DFT results

Calculations on the reaction Si-CH3 + HF → Si-F + CH4 of one molecule with one Si-CH3 bond in Si₂₇C₁₈O₄₅H₅₄ model of porous organosilicate glass (SiCOH) with two methyls for every three silicon atoms (at one 1.84 Å bond picked for a low transition state, with the attacked Si bonded to O at 1.62, O at 1.62, O at 1.63 and C at 1.84 Å, and the leaving C to H at 1.09, H at 1.10, H at 1.10 and Si at 1.84 Å at angles of 110°, 111° and 111° to the bond, at the transition state) with r²SCAN+rVV10 (remark: the glass is a bond-switching model) yield an imaginary wavenumber with the rest of the glass held still of 512 cm-1, a distance from the attacked Si to the leaving C of 2.10 Å, a distance from the attacked Si to the molecule's F of 2.09 Å, a distance from the molecule's F to the transferred H of 1.31 Å and a distance from the leaving C to the transferred H of 1.25 Å.
Calculations on zirconium-site tungsten (W_{Zr}) in monoclinic ZrO₂ [#14] (lowest formation energy configuration for each q) with DFT (r2SCAN) (remark: not checked against measurements) yield a transition level above valence band (+2/+1) of 2.38 eV, a pressure coefficient of the transition level's height above the valence band (+2/+1) of 7 meV/GPa and a pressure coefficient of the transition level's depth below the conduction band (+2/+1) of -7 meV/GPa.
Calculations on the gas-phase dissociative ionization e⁻ + Ni(EtCp)F → Ni(EtCp)⁺ + F + 2 e⁻ with ωB97M-V//ωB97X-D3(BJ) (remark: not checked against measurements; a ground state's spin is unsure) yield a thermochemical threshold energy at 0 K of 11.86 eV.
Calculations on the gas-phase reaction TiCl4(SMe2) → TiCl4 + Me2S with a collision-limit estimate on ωB97M(2)//PBE0-D3(BJ) (remark: not checked against measurements) yield a log10 of an upper bound on the high-pressure rate constant in s⁻¹ (200 °C) of 12.3.
Calculations on a surface Co atom (bonded to H and 9 Co; level with the adsorbate-free surface's top heavy atom; one of 3 alike) beside reacted SiH2I2 (split into SiH (on Co), H (on Co) and 2 × I (on Co)) on bare Co(0001) (coverage 1.19 per nm²) with RPBE ΔSCF on r²SCAN+rVV10 geometries (remark: its lab check passed, but had no case like this; other products may be lower; about the mean of a spin-split line) yield a core-level Co 2p3/2 binding-energy shift (relative to the substrate's own line) of -0.16 eV.
Calculations on nitrogen-site carbon (C_{N}) in 2H-AlN (charge +1, spin 1, about C1 symmetry, nucleus: Al with 3 N at 1.85 Å and 1 C at 2.15 Å, 2.15 Å from the atom with the most spin) with DD-PBE0 on HSE06 geometries (remark: the isotropic part lacks core polarization) yield an isotropic ²⁷Al hyperfine coupling a of -12.0 MHz and an axial ²⁷Al hyperfine coupling b (A∥ = a + 2b) of 7.61 MHz.
With DD-PBE0, we obtain for chlorine incorporated in place of oxygen in an amorphous In-Zn-O network (In-to-Zn ratio of 1 to 1) (at an O site with original In–O bond lengths of 2.08, 2.12 and 2.15 Å) (remark: a learned potential made the glass; not checked against measurements; one site in one model; may include the glass's own relaxation; includes a lasting rearrangement of the glass) a transition level below conduction band (+1/-1) of -0.27 eV.
With DFT (r2SCAN), we obtain for tetragonal (P42/nmc) HfO2 with Ta on 3.12% of the cation sites and N on 1.56% of the anion sites (stress-free, one quasi-random Hf31TaO63N cell) (remark: not checked against measurements; the tetragonal cell is distorted, and is tetragonal only on average) a shortest edge of the pseudocubic cell of 5.063 Å, a middle edge of the pseudocubic cell of 5.092 Å and a longest edge of the pseudocubic cell of 5.210 Å.